DFT results

| compound | symmetry | functional | result |
|---|---|---|---|
| orthorhombic FeCo6Ga5 | Cmmm | DFT-r2SCAN | Ga 4p PDOS per atom integrated over occupied states 2.5; band center ε_4p − E_F of occupied Ga states -4.48 eV |
| YRu2BC | Cmcm | DFT-r2SCAN | Y 4d PDOS per atom integrated over occupied states 2.0; Ru 4d PDOS per atom integrated over occupied states 7.1; band center ε_4d − E_F of occupied Ru states -3.40 eV; B 2p PDOS per atom integrated over occupied states 2.4; band center ε_2p − E_F of occupied B states -3.66 eV; C 2p PDOS per atom integrated over occupied states 3.1 |
| hexagonal La2Cu2SnGe | P-6m2 | DFT-r2SCAN | La 5d PDOS per atom integrated over occupied states 2.0; band center ε_5d − E_F of occupied La states -2.46 eV; La 4f PDOS per atom integrated over occupied states 0.2; band center ε_4f − E_F of occupied La states -1.69 eV; Cu 3d PDOS per atom integrated over occupied states 9.7; band center ε_3d − E_F of occupied Cu states -3.25 eV |
| triclinic Bi2FeTiO6 | P1 | r²SCAN+U | Bi 6s PDOS per atom integrated over occupied states 1.8; bismuth 6s band centre (filled states only, valence band top at zero) -9.58 eV; Bi 6p PDOS per atom integrated over occupied states 1.3; bismuth 6p band centre (filled states only, valence band top at zero) -5.05 eV; Fe 3d PDOS per atom integrated over occupied states 6.2; iron 3d band centre (filled states only, valence band top at zero) -3.44 eV |
| tetragonal GaCr2O6 | P42/mnm | r²SCAN+U | O 2p PDOS per atom integrated over occupied states 4.8; band center ε_2p − E_F of occupied O states -3.32 eV |
| tetragonal Zr2CoRu5B2 | P4/mbm | DFT-r2SCAN | Zr 4d PDOS per atom integrated over occupied states 2.9; band center ε_4d − E_F of occupied Zr states -2.87 eV; Co 3d PDOS per atom integrated over occupied states 7.4; band center ε_3d − E_F of occupied Co states -3.42 eV; Ru 4d PDOS per atom integrated over occupied states 7.3; band center ε_4d − E_F of occupied Ru states -2.76 eV |
| tetragonal PtZnAl4 | I41/amd | DFT-r2SCAN | Pt 5d PDOS per atom integrated over occupied states 9.0; band center ε_5d − E_F of occupied Pt states -4.63 eV; Zn 3d PDOS per atom integrated over occupied states 9.9; band center ε_3d − E_F of occupied Zn states -8.03 eV; Al 3p PDOS per atom integrated over occupied states 2.2; band center ε_3p − E_F of occupied Al states -3.71 eV |
| monoclinic NaLiScF5 | C2/c | DFT-r2SCAN | Sc 3d PDOS per atom integrated over occupied states 1.0; scandium 3d band centre (filled states only, valence band top at zero) -1.91 eV; F 2p PDOS per atom integrated over occupied states 5.7; fluorine 2p band centre (filled states only, valence band top at zero) -1.11 eV |
| tetragonal La2PdPt4Ge3 | P-4m2 | DFT-r2SCAN | La 5d PDOS per atom integrated over occupied states 2.0; band center ε_5d − E_F of occupied La states -2.87 eV; La 4f PDOS per atom integrated over occupied states 0.2; band center ε_4f − E_F of occupied La states -2.14 eV; Pd 4d PDOS per atom integrated over occupied states 9.3; band center ε_4d − E_F of occupied Pd states -2.79 eV |
| alpha-dizinc pyrophosphate | - | DFT-r2SCAN | Zn 3d PDOS per atom integrated over occupied states 10; zinc 3d band centre (filled states only, valence band top at zero) -4.05 eV; P 3p PDOS per atom integrated over occupied states 1.1; phosphorus 3p band centre (filled states only, valence band top at zero) -5.77 eV; O 2p PDOS per atom integrated over occupied states 5.1; oxygen 2p band centre (filled states only, valence band top at zero) -3.38 eV |
| tetragonal NbPd9Ga2 | P4/mmm | DFT-r2SCAN | Ga 4p PDOS per atom integrated over occupied states 1.9; band center ε_4p − E_F of occupied Ga states -3.82 eV |
| hexagonal Hf6AlBi2 | P-62m | DFT-r2SCAN | Bi 6p PDOS per atom integrated over occupied states 3.6; band center ε_6p − E_F of occupied Bi states -3.85 eV |
| orthorhombic Zn4As2Se | Cmcm | DFT-r2SCAN | Zn 3d PDOS per atom integrated over occupied states 10; zinc 3d band centre (filled states only, valence band top at zero) -7.31 eV; As 4s PDOS per atom integrated over occupied states 1.8; arsenic 4s band centre (filled states only, valence band top at zero) -11.05 eV; As 4p PDOS per atom integrated over occupied states 4.7; arsenic 4p band centre (filled states only, valence band top at zero) -2.74 eV |
| orthorhombic Ca3GaAlSn2 | Imm2 | DFT-r2SCAN | Ga 4s PDOS per atom integrated over occupied states 1.2; band center ε_4s − E_F of occupied Ga states -7.00 eV; Ga 4p PDOS per atom integrated over occupied states 2.7; band center ε_4p − E_F of occupied Ga states -2.71 eV; Al 3p PDOS per atom integrated over occupied states 2.6; band center ε_3p − E_F of occupied Al states -2.88 eV |
| triclinic C2H8Cl2N4O2Zn | P-1 | r²SCAN+rVV10 | N 2p PDOS per atom integrated over occupied states 4.2; nitrogen 2p band centre (filled states only, valence band top at zero) -4.75 eV; H 1s PDOS per atom integrated over occupied states 0.5; hydrogen 1s band centre (filled states only, valence band top at zero) -7.17 eV; Cl 3p PDOS per atom integrated over occupied states 5.7; chlorine 3p band centre (filled states only, valence band top at zero) -1.18 eV |
| monoclinic Pt3In2Sn2 | C2/m | DFT-r2SCAN | Sn 5s PDOS per atom integrated over occupied states 1.4; band center ε_5s − E_F of occupied Sn states -7.51 eV; Sn 5p PDOS per atom integrated over occupied states 2.5; band center ε_5p − E_F of occupied Sn states -3.67 eV |